Simulation summary

Compound; Symmetry; Case; Theory; Remark; Result
Hf3WO8; P1, #1; -; DFT-PBE; -; density of states within about 0.4 eV of the Fermi level 0.406 states/eV per atom
Co4NiSi10; P-1, #2; neutral Si_i, 30-atom cell; DFT-r2SCAN; -; density of states within about 0.4 eV of the Fermi level 0.195 states/eV per atom
SrPdPt4; P-6m2; -; DFT-PBE; -; "density of states within about 0.4 eV of the Fermi level 0.725 states/eV per atom; energy of mixing from SrPt5 and SrPd5 in the P6/mmm structure -29.80 meV/atom"
pyrite CuS2; -; neutral O_i, 24-atom cell; DFT-PBE; -; density of states within about 0.4 eV of the Fermi level 0.457 states/eV per atom
fcc Pd; -; Cu_Pd, 3.7% Cu; DFT-r2SCAN; doubtful; density of states within about 0.4 eV of the Fermi level 1.457 states/eV per atom
MoSTe; P3m1, #156; Bi_S (site 2 of 4), 8.33% Bi; DFT (LDA); -; density of states within about 0.4 eV of the Fermi level 0.237 states/eV per atom
Ta3TiC4; C2/m, #12; S_C (next to 5 Ta and 1 Ti), 25% S; DFT-PBEsol; -; density of states within about 0.4 eV of the Fermi level 0.404 states/eV per atom
rock-salt NbC; Fm-3m; -; DFT (LDA); -; density of states within about 0.4 eV of the Fermi level 0.371 states/eV per atom